Compound & Case & Theory & Remark & Result \\
\hline
a bilayer of H-MoSTe (S-Mo-Te from the bottom) on H-MoSTe (Te-Mo-S from the bottom) in AbA BaB stacking & sites lettered from the bottom, anions in capitals & LDA & not checked against measurements & valence band maximum with respect to the top-surface vacuum level -3.841 eV; conduction band minimum relative to the top vacuum level -3.636 eV \\
a 4-layer stack of WSi2N4 in AbBcBbA CaAbAaC AbBcBbA BcCaCcB stacking & sites lettered from the bottom, anions in capitals & rev-vdW-DF2 with spin-orbit coupling & not checked against measurements & Ev(Γ) vs. top-surface vacuum level -5.060 eV; layer 1 character of the valence-band maximum (bottom layer = 1) 6 %; layer 2 character of the valence-band maximum (bottom layer = 1) 87 %; layer 3 character of the valence-band maximum (bottom layer = 1) 7 %; layer 4 character of the valence-band maximum (bottom layer = 1) 0.00 %; CBM energy at the K point referenced to the top-surface vacuum level -3.319 eV \\